Calculated properties

With HSE, we obtain for the O–N complex (O_S–N_S) in molybdenite (MoS2) (space group P63/mmc) a binding energy E_b for Fermi energy at mid-gap (> 0 is attractive) of 0.13 eV and a binding energy E_b for Fermi energy at the conduction band edge (> 0 is attractive) of 0.13 eV. With HSE, we obtain for Be on Ga's site next to Zr on Ga's site in β-Ga2O3 (space group C2/m) a transition level ε(+/0) measured from the VBM of 0.68 eV and a transition level ε(+/0) measured down from the CBM of 3.50 eV. With r2SCAN+rVV10, we obtain for the (100) C14H14Cl2N4Zn surface (space group P21) (terminated by H (out of CH2), with H (out of NH), H, a half-occupied layer of C, C, N (out of NH), Cl, CH (out of CH2) and CH3 beneath) a half the trace of the surface stress tensor (tensile positive) of 0.0 N/m. Calculations on a small hole polaron in RbI3 (space group Pnma) with r2SCAN+rVV10 yield a self-trapping energy of 0.21 eV, a level position above the VBM of 0.60 eV and a lattice deformation energy of 0.39 eV. Calculations on interstitial P diffusion in ZrHfO4 (space group Pc) (ordered ferroelectric, q = +5) with r²SCAN (remark: r2SCAN's barrier changed by -0.33 eV from the smaller supercell to the larger, so it may not be converged in the cell's size) yield an E_m along [1 0 0] of 1.54 eV, a (0 1 0) in-plane migration barrier (upper bound) of 1.95 eV and an upper-bound estimate of the three-dimensional migration energy barrier of 3.38 eV. With r²SCAN, we obtain for the (001) RbBF4 surface (space group Pnma) (F-terminated, with F and Rb beneath, from the bulk band edges) an electron affinity (EA) of 0.4 eV. With r²SCAN, we obtain for the (10-11) WSc2Ba3O9 surface (space group P-3m1) (terminated by a half-occupied layer of BaO, with ScO2 beneath) an energy of filled surface states above the top of the valence band of 0.35 eV and a half the trace of the surface stress tensor (tensile positive) of 0.2 N/m. Calculations on a self-trapped hole in Ag4SiO4 (space group P42/n) with r²SCAN (remark: no self-trapped carrier was found) yield a self-trapping energy of 0.00 eV. Calculations on a Cr atom occupying an Y lattice site (Cr_Y) in YRbO2 (space group R-3m) with HSE yield a transition level ε(0/-) measured from the VBM of 3.94 eV and a transition level ε(0/-) measured down from the CBM of 1.22 eV. Calculations on a self-trapped electron in In2AlAs3 (space group I-4m2) with r2SCAN+rVV10 (remark: no self-trapped carrier was found) yield a self-trapping energy of 0.00 eV. Calculations on a Pr atom occupying a Zn lattice site (Pr_Zn) in ordered inverse spinel TiZn2O4 (Wyckoff position 4c at (0.25, 0.25, 0.62), growth conditions giving the defect its lowest formation energy) with r2SCAN with HSE06 band edges (remark: further charges may be stable) yield a defect formation energy ΔH_D,q (q = +1, E_F = E_V) of -1.42 eV and a defect formation energy ΔH_D,q (q = 0, E_F = E_V) of 2.25 eV. With HSE, we obtain for the (100) surface of Ba3Zn6Si4TeO20 (space group C2/m) (ending in 2 O over O, from the bulk band edges) an ionisation energy of 8.3 eV. Calculations on a N atom occupying an O lattice site (N_O) in Mg2OSe (space group Pmmn) with r2SCAN with HSE06 band edges yield an E_ZPL (electron capture, initial charge 0) of 2.49 eV, a relaxation energy for electron capture in charge state 0 of 0.74 eV, a ⟨ħω⟩ (e⁻ capture, initial q = 0) of 50 meV, a S (Huang–Rhys, lower bound) for e⁻ capture at q = 0 of 14.8, a classical barrier for nonradiative electron capture in the 0 charge state of 1.03 eV and a luminescence band maximum for radiative capture of an electron by the defect with charge 0 of 1.75 eV. With HSE, we obtain for the (110) GaHo3S6 surface (space group Cmc21) (S-terminated, with Ho beneath, from the bulk band edges) (remark: 4f levels left out) an electron affinity (EA) of 3.3 eV. With HSE, we obtain for the (100) GaSr2BaO4F surface (space group I4/mcm) (Sr-terminated, with 2 O beneath, from the bulk band edges) an electron affinity (EA) of -3.2 eV. With r2SCAN+rVV10 with HSE06 band edges, we obtain for a F atom occupying a Te lattice site (F_Te) in BeCd3Te4 (space group P-43m) a ZPL position for hole capture by a center of charge 0 of 1.33 eV, a structural relaxation energy after a defect of charge 0 captures a hole of 1.22 eV, a mean phonon energy ħω for hole capture at q = 0 of 13 meV, a lower bound on the Huang–Rhys factor S for hole capture in charge state 0 of 90.8 and a crossing-point barrier for nonradiative multiphonon hole capture by the center in charge state 0 of 0.00 eV.